DFT results

compound	symmetry	functional	linear specific heat coefficient γel (r2SCAN, incl. any SOC correction) [mJ/(mol K²)]
Ca2Pd3	Immm	r2SCAN with the coupling to phonons	4.06